First-principles data

DFT (PBE) gives ordered Ge0.5Si0.5O2 (space group C2, no. 5) (remark: doubtful) a hole eff. mass (directional harmonic avg.) of 3.605 m0. PET-MAD-S 1.6 (machine-learned potential) gives Cu3PSb (space group Pmm2, no. 25) (remark: doubtful: it relaxed to a cell whose proportions differ from the given one's by over 8%) a bulk modulus B0 of 63 GPa. GFN1-xTB (tight binding) gives SnSi3C4 (space group P-43m) (-0.5% uniaxial strain along [111]) (remark: without LO-TO splitting) a highest-frequency Γ mode without LO–TO splitting of 732 cm⁻¹. DFT (PBEsol) predicts that Hg2CdSTe2 (space group Imm2, no. 44) has a V/N of 31.2 A^3/atom. DFT (PBEsol) gives Cs2NaFeF6 (space group Fm-3m) (-4.5% biaxial strain in the (001) plane, other dimensions held) a magnetic moment of 0.50 μB per atom. MACE-MPA-0+D3(BJ) (machine-learned potential) gives Al6Se5S (space group Cm, no. 8) a bulk modulus B0 of 39 GPa. PET-OMAD-S (machine-learned potential) gives KCuH3 (space group I4/mcm, no. 140) (under biaxial strain of +1.5% in the (001) plane) an elastic strain energy of 0.819 meV atom⁻¹ and a direction-averaged in-plane stress σip (positive for tension) of 0.763 GPa. DFT (PBEsol) gives WVO4 (space group Cmmm, no. 65) a distance from vanadium to the furthest atom in its first coordination sphere of 1.953 Å. PW91 gives NbV3O8 (space group Immm, no. 71) (remark: doubtful: it includes the strain energy of another functional's geometry) a heat of formation of -2.46 eV atom⁻¹. PBEsol+U predicts that delafossite copper indium oxide has a computed Eg^dir of 1.382 eV. GFN1-xTB (tight binding) gives an ultrathin sheet of ordered WSe1.5S0.5 a lowest q = 0 optical phonon frequency ν_opt (minus sign if imaginary) of 90.92 cm⁻¹. DFT (LDA) predicts that Pb2Sn2Se3S (space group I4/mmm, no. 139) has a heat of formation of -0.47 eV atom⁻¹.